Simulation summary

compound; space group; case; method; result; experiment
BAlNP; R3m; under biaxial strain of +2% in the (0001) plane; PBEsol; "lattice constant a 3.222 Å; lattice constant c 15.80 Å; density 2.904 g/cm³; mean distance to the nearest neighbour 1.780 Å; shortest distance from N to its first shell of neighbours 1.590 Å; longest distance from N to its first shell of neighbours 1.590 Å"; -
Pd3AlPb2Br2; Imm2; under 4.5 GPa; rev-vdW-DF2; "lattice constant a 3.915 Å; lattice constant b 4.361 Å; lattice constant c 20.38 Å; density 8.787 g/cm³; mean distance to the nearest neighbour 2.682 Å; shortest distance from Br to its first shell of neighbours 2.664 Å"; -
ZrTi2FeNi2; P21/m; +2% biaxial strain in the (001) plane; PBEsol; "lattice constant a 3.055 Å; lattice constant b 4.184 Å; lattice constant c 13.38 Å; density 7.014 g/cm³; mean distance to the nearest neighbour 2.478 Å; shortest distance from Fe to its first shell of neighbours 2.504 Å"; -
Ti4CN3; Pm-3m; under 10 GPa; PBEsol; "lattice constant a 4.180 Å; density 5.582 g/cm³; mean distance to the nearest neighbour 2.090 Å; shortest distance from C to its first shell of neighbours 2.090 Å; longest distance from C to its first shell of neighbours 2.090 Å; change in volume -3.140 %"; -
AlB2; P6/mmm; -; PBE; "lattice constant a 3.009 Å; lattice constant c 3.285 Å; density 3.133 g/cm³; mean distance to the nearest neighbour 1.955 Å"; a = 3, c = 3.24 Å (hexagonal), density 3.19 g/cm³ (298 K)
BiMn3F12; Im-3m; -; PBE+U; lattice constant a 8.159 Å; -
ordered Zn0.5Cd0.5SnO3; Cm; -; PBE; "lattice constant a 11.67 Å; lattice constant b 3.276 Å; lattice constant c 7.833 Å; density 5.993 g/cm³; mean distance to the nearest neighbour 2.053 Å; β of the conventional cell 109.0 °"; -
ScAlB2N4; Pm; -1% uniaxial strain along [001]; PBEsol; "lattice constant a 4.447 Å; lattice constant b 2.878 Å; lattice constant c 5.301 Å; density 3.665 g/cm³; mean distance to the nearest neighbour 1.646 Å; shortest distance from B to its first shell of neighbours 1.511 Å"; -
TiMoH; Cm; -1.6% biaxial strain in the (100) plane; PBE; "lattice constant a 4.882 Å; lattice constant b 3.096 Å; lattice constant c 4.503 Å; density 7.112 g/cm³; mean distance to the nearest neighbour 1.859 Å; shortest distance from Ti to its first shell of neighbours 1.893 Å"; -
Ge3Si3N8; Pm; -1% uniaxial strain along [001]; PBE; "lattice constant a 7.877 Å; lattice constant b 3.020 Å; lattice constant c 7.821 Å; density 4.245 g/cm³; mean distance to the nearest neighbour 1.777 Å; shortest distance from N to its first shell of neighbours 1.738 Å"; -
ordered W0.5Mo0.5Se1.5Te0.5; P3m1; -; PBE+D3(BJ); "lattice constant a 3.333 Å; lattice constant c 26.00 Å; density 8.556 g/cm³; mean distance to the nearest neighbour 2.567 Å"; -
HfPtS4; P2/m; under biaxial strain of +1% in the (100) plane; PBE+D3(BJ); "lattice constant a 5.572 Å; lattice constant b 3.632 Å; lattice constant c 5.942 Å; density 6.935 g/cm³; mean distance to the nearest neighbour 2.450 Å; shortest distance from S to its first shell of neighbours 2.424 Å"; -
Zr3Mo2AlN6; P3m1; -; PBEsol; "lattice constant a 2.965 Å; lattice constant c 16.87 Å; density 7.455 g/cm³; mean distance to the nearest neighbour 2.181 Å; shortest distance from N to its first shell of neighbours 2.032 Å; longest distance from N to its first shell of neighbours 2.297 Å"; -
PbBi2SnO6; R32; -; PBEsol; "lattice constant a 6.088 Å; lattice constant c 15.50 Å; density 8.410 g/cm³; mean distance to the nearest neighbour 2.134 Å; shortest distance from Bi to its first shell of neighbours 2.236 Å; longest distance from Bi to its first shell of neighbours 2.484 Å"; -
BaSr2Sn3O9; P4/mmm; -; r2SCAN; "lattice constant a 4.090 Å; lattice constant c 12.27 Å; density 6.577 g/cm³; mean distance to the nearest neighbour 2.207 Å"; -
L12 AuCu3; Pm-3m; -; PBEsol; "lattice constant a 3.715 Å; density 12.55 g/cm³; mean distance to the nearest neighbour 2.627 Å"; a = 3.76 Å (Cu3Au type (L1_2))